compound, system, method, Hirshfeld charge on the Ir in the first product [e], N-H distance (new bond in the second product) [Å], N-H Mayer bond order (new bond in the second product), Hirshfeld charge on the N in the second product [e]
Ir(Me-amd)(CO)₂(g) + NH₂(g) → Ir(CH₃NC(CH₂)NCH₃)(CO)₂(g) + NH₃(g), "Me-amd: N,N'-dimethylacetamidinate", ωB97X-D3(BJ), 0.07, 1.01, 1.00, -0.33